Simulation summary

LAK on r2SCAN geometries run on amorphous phase of In-Ga-Zn-O with 1:4:1 cation stoichiometry, O atom (bonded to 2 Ga and 1 Zn at 1.88 to 1.94 Å), pristine structure from quench run 4 (remark: such values missed their lab check; a learned potential made the glass; the sign means little, as η is near 1) finished: quadrupole coupling C_Q of ¹⁷O = 3.10 MHz
r2SCAN run on amorphous indium gallium oxide with an atomic In:Ga ratio of 3:1, O atom (bonded to 3 In and 1 Ga; 3.69 Å from the defect) at interstitial H (charge +1; as a hydroxyl; nearest metals Ga at 2.4 Å, In at 2.6 Å, In at 2.7 Å, In at 3.4 Å and In at 3.6 Å) (remark: such values missed their lab check; a learned potential made the glass) finished: quadrupole coupling C_Q of ¹⁷O = -2.48 MHz, field-gradient asymmetry η = 0.66
r2SCAN run on amorphous gallium zinc oxide with an atomic Ga:Zn ratio of 1:1, O atom (bonded to 2 Ga and 1 Zn; 3.79 Å from the defect) at interstitial H (charge -1; as H on metal; nearest metals Zn at 1.6 Å, Zn at 1.7 Å, Ga at 2.8 Å, Ga at 3.3 Å and Zn at 3.4 Å) (remark: such values missed their lab check; a learned potential made the glass; usually not the lowest form at this charge; includes a lasting rearrangement of the glass) finished: quadrupole coupling C_Q of ¹⁷O = 6.44 MHz, field-gradient asymmetry η = 0.40
HSE06 on r2SCAN geometries run on amorphous gallium zinc oxide with an atomic Ga:Zn ratio of 1:2, O atom (bonded to 2 Ga and 2 Zn; 2.68 Å from the defect) at interstitial H (charge +1; as a hydroxyl; nearest metals Zn at 2.4 Å, Ga at 2.4 Å, Zn at 2.5 Å, Zn at 2.7 Å and Ga at 2.9 Å) (remark: such values missed their lab check; a learned potential made the glass) finished: quadrupole coupling C_Q of ¹⁷O = 2.74 MHz
r2SCAN run on amorphous phase of In-Ga-Zn-O with 3:2:1 cation stoichiometry, O atom (bonded to 3 In and 1 Ga; 2.49 Å from the defect) at an O vacancy holding one H (charge -1; as H on metal; the missing O was bonded to 2 In, 1 Ga and 1 Zn; nearest metals Ga at 1.6 Å, In at 2.1 Å, In at 2.2 Å, Zn at 2.9 Å and Zn at 3.0 Å) (remark: such values missed their lab check; a learned potential made the glass; it may ionize in a larger cell; metals trap two of the electrons, and in HSE06 such forms are almost never as stable as charge +1) finished: quadrupole coupling C_Q of ¹⁷O = -2.12 MHz, field-gradient asymmetry η = 0.81
LAK on r2SCAN geometries run on amorphous Ga2O3, O atom (bonded to 3 Ga at 1.83 to 2.10 Å), pristine structure from quench run 5 (remark: such values missed their lab check; a learned potential made the glass) finished: quadrupole coupling C_Q of ¹⁷O = 2.58 MHz
r2SCAN run on amorphous In-Ga-Zn oxide (In:Ga:Zn = 2:3:1), O atom (bonded to 1 In and 2 Ga; 3.07 Å from the defect) at an O vacancy (charge +2; the missing O was bonded to 3 In; nearest metals In at 2.2 Å, In at 2.4 Å, In at 2.7 Å, Ga at 2.8 Å and Zn at 3.3 Å) (remark: such values missed their lab check; a learned potential made the glass) finished: quadrupole coupling C_Q of ¹⁷O = 6.23 MHz, field-gradient asymmetry η = 0.20
LAK on r2SCAN geometries run on InGaZnO4 quenched into the amorphous state at 3 K ps⁻¹, O atom (bonded to 1 In, 1 Ga and 2 Zn at 1.87 to 2.24 Å), pristine structure from quench run 6 (remark: such values missed their lab check; a learned potential made the glass) finished: quadrupole coupling C_Q of ¹⁷O = -2.57 MHz
LAK on r2SCAN geometries run on amorphous indium gallium oxide with an atomic In:Ga ratio of 1:2, O atom (bonded to 1 In and 2 Ga at 1.84 to 2.22 Å), pristine structure from quench run 6 (remark: such values missed their lab check; a learned potential made the glass) finished: quadrupole coupling C_Q of ¹⁷O = 4.30 MHz
HSE06 on r2SCAN geometries run on amorphous phase of In-Ga-Zn-O with 5:1:3 cation stoichiometry, O atom (bonded to 2 In and 1 Ga; 3.51 Å from the defect) at interstitial H (charge +1; as a hydroxyl; nearest metals In at 2.5 Å, Ga at 2.5 Å, Zn at 2.9 Å, In at 2.9 Å and In at 3.1 Å) (remark: such values missed their lab check; a learned potential made the glass; includes a lasting rearrangement of the glass) finished: quadrupole coupling C_Q of ¹⁷O = 5.16 MHz
r2SCAN run on amorphous gallium zinc oxide with an atomic Ga:Zn ratio of 1:5, O atom (bonded to 1 Ga and 2 Zn; 2.85 Å from the defect) at an O vacancy holding two H (charge 0; as two H on metals; the missing O was bonded to 1 Ga and 3 Zn; nearest metals Ga at 1.6 Å, Zn at 2.1 Å, Zn at 2.2 Å, Zn at 3.0 Å and Zn at 3.5 Å) (remark: such values missed their lab check; a learned potential made the glass; includes a lasting rearrangement of the glass) finished: quadrupole coupling C_Q of ¹⁷O = 4.72 MHz, field-gradient asymmetry η = 0.19
LAK on r2SCAN geometries run on amorphous indium gallium oxide with an atomic In:Ga ratio of 2:1, O atom (bonded to 2 In and 1 Ga at 1.92 to 2.13 Å) (the lower in coupling of 2 such), pristine structure from quench run 3 (remark: such values missed their lab check; a learned potential made the glass) finished: quadrupole coupling C_Q of ¹⁷O = 4.34 MHz
LAK on r2SCAN geometries run on amorphous gallium zinc oxide with an atomic Ga:Zn ratio of 2:1, O atom (bonded to 2 Ga and 1 Zn at 1.82 to 1.92 Å), pristine structure from quench run 4 (remark: such values missed their lab check; a learned potential made the glass) finished: quadrupole coupling C_Q of ¹⁷O = 4.07 MHz
LAK on r2SCAN geometries run on amorphous Ga-Zn oxide (Ga:Zn = 5:1), O atom (bonded to 2 Ga and 1 Zn; 3.35 Å from the defect) at an O vacancy (charge +2; the missing O was bonded to 3 Ga; nearest metals Ga at 1.9 Å, Ga at 2.8 Å, Ga at 2.9 Å, Ga at 3.1 Å and Ga at 3.6 Å) (remark: such values missed their lab check; a learned potential made the glass; includes a lasting rearrangement of the glass; the sign means little, as η is near 1) finished: quadrupole coupling C_Q of ¹⁷O = -5.48 MHz
r2SCAN with semicore states run on amorphous indium zinc oxide with an atomic In:Zn ratio of 1:2, O atom (bonded to 4 Zn at 1.95 to 2.02 Å), pristine structure from quench run 3 (remark: such values missed their lab check; a learned potential made the glass) finished: quadrupole coupling C_Q of ¹⁷O = 2.57 MHz
LAK on r2SCAN geometries run on amorphous phase of In-Ga-Zn-O with 3:1:1 cation stoichiometry, O atom (bonded to 1 Ga and 2 Zn; 3.15 Å from the defect) at an O vacancy holding one H (charge +1; as H on metal; the missing O was bonded to 2 In and 2 Zn; nearest metals Zn at 1.9 Å, Zn at 1.9 Å, In at 2.1 Å, In at 2.5 Å and Zn at 3.7 Å) (remark: such values missed their lab check; a learned potential made the glass) finished: quadrupole coupling C_Q of ¹⁷O = 4.94 MHz
r2SCAN run on amorphous indium zinc oxide with an atomic In:Zn ratio of 2:1, O atom (bonded to 4 In; 2.75 Å from the defect) at an O vacancy holding one H (charge -1; as H on metal; the missing O was bonded to 4 In; nearest metals In at 1.7 Å, In at 2.4 Å, In at 2.5 Å, In at 2.5 Å and Zn at 2.8 Å) (remark: such values missed their lab check; a learned potential made the glass; it may ionize in a larger cell; metals trap two of the electrons, and in HSE06 such forms are almost never as stable as charge +1; includes a lasting rearrangement of the glass) finished: quadrupole coupling C_Q of ¹⁷O = 2.62 MHz, field-gradient asymmetry η = 0.56
HSE06 on r2SCAN geometries run on amorphous In2O3, O atom (bonded to 3 In; 2.69 Å from the defect) at an O vacancy holding one H (charge +1; as H on metal; the missing O was bonded to 4 In; nearest metals In at 2.2 Å, In at 2.3 Å, In at 2.3 Å, In at 2.6 Å and In at 3.9 Å) (remark: such values missed their lab check; a learned potential made the glass) finished: quadrupole coupling C_Q of ¹⁷O = -2.72 MHz
r2SCAN run on amorphous In-Ga-Zn oxide (In:Ga:Zn = 2:1:3), O atom (bonded to 4 In; 2.71 Å from the defect) at an O vacancy holding one H (charge -1; as H on metal; the missing O was bonded to 2 In and 2 Zn; nearest metals In at 2.2 Å, In at 2.3 Å, Zn at 2.4 Å, Ga at 2.9 Å and Zn at 3.0 Å) (remark: such values missed their lab check; a learned potential made the glass; it may ionize in a larger cell; metals trap two of the electrons, and in HSE06 such forms are almost never as stable as charge +1; the sign means little, as η is near 1) finished: quadrupole coupling C_Q of ¹⁷O = 2.27 MHz, field-gradient asymmetry η = 0.99
HSE06 on r2SCAN geometries run on amorphous In-Ga-Zn oxide (In:Ga:Zn = 1:3:6), O atom (bonded to 3 Zn; 2.77 Å from the defect) at an O vacancy holding one H (charge -1; as H on metal; the missing O was bonded to 1 Ga and 3 Zn; nearest metals Zn at 1.5 Å, Ga at 1.7 Å, Zn at 2.0 Å, Zn at 2.3 Å and Ga at 3.5 Å) (remark: such values missed their lab check; a learned potential made the glass; metals trap two of the electrons, and in HSE06 such forms are almost never as stable as charge +1) finished: quadrupole coupling C_Q of ¹⁷O = 4.65 MHz
HSE06 on r2SCAN geometries run on amorphous indium gallium oxide with an atomic In:Ga ratio of 1:5, O atom (bonded to 1 In and 2 Ga; 3.97 Å from the defect) at interstitial H (charge -1; as a hydroxyl; nearest metals Ga at 2.6 Å, Ga at 2.7 Å, Ga at 2.8 Å, Ga at 2.9 Å and Ga at 3.0 Å) (remark: such values missed their lab check; a learned potential made the glass; metals trap two of the electrons, and in HSE06 such forms are almost never as stable as charge +1; includes a lasting rearrangement of the glass) finished: quadrupole coupling C_Q of ¹⁷O = 6.54 MHz
LAK on r2SCAN geometries run on amorphous In-Zn oxide (In:Zn = 5:1), O atom (bonded to 3 In; 2.87 Å from the defect) at an O vacancy (charge 0; the missing O was bonded to 4 In; nearest metals In at 1.9 Å, In at 1.9 Å, In at 2.3 Å, In at 2.4 Å and In at 3.8 Å) (remark: such values missed their lab check; a learned potential made the glass; it may ionize in a larger cell) finished: quadrupole coupling C_Q of ¹⁷O = 6.11 MHz
HSE06 on r2SCAN geometries run on amorphous indium zinc oxide with an atomic In:Zn ratio of 1:3, O atom (bonded to 2 In and 2 Zn; to 1 In and 2 Zn without the defect; 3.68 Å from the defect) at an O vacancy (charge +2; the missing O was bonded to 4 Zn; nearest metals Zn at 1.5 Å, Zn at 1.9 Å, Zn at 2.8 Å, Zn at 2.9 Å and Zn at 3.0 Å) (remark: such values missed their lab check; a learned potential made the glass; includes a lasting rearrangement of the glass) finished: quadrupole coupling C_Q of ¹⁷O = -1.41 MHz